amorphous SiO$_{2}$ with a surface OH density of 4.1 nm⁻², loss peak (mostly the bend of OH bonded to Si; the higher in wavenumber of 2 such) in the infrared difference spectrum (after less before, reacting groups only, field normal to the surface, 20 cm-1 line width) of the step O-H* + O-Hf(C5H5)(NMe2)2* → (O)2Hf(C5H5)(NMe2)* + HNMe2 (earlier: HfCp(NMe2)3 binds at O-H and loses NMe2 as HNMe2), 1.5 nm² cell by r2SCAN+rVV10 (remark: not checked against measurements; one small patch, and a learned potential made the glass; the product may have lower forms) => loss of infrared intensity per cell, expressed as that of a single line of equal height 9.4 km/mol
β-Si3N4(0001) with 6.0 NH2 and 6.0 NH per nm², loss peak (mostly the scissor of NH2 bonded to Si) in the infrared difference spectrum (after less before, reacting groups only, field normal to the surface, 20 cm-1 line width) of the step N-H* + SiMe2(NMe2)2 → N-SiMe2(NMe2)* + HNMe2, 1.5 nm² cell by r2SCAN+rVV10 (remark: not checked against measurements; the product may have lower forms) => loss of infrared intensity per cell, expressed as that of a single line of equal height 56 km/mol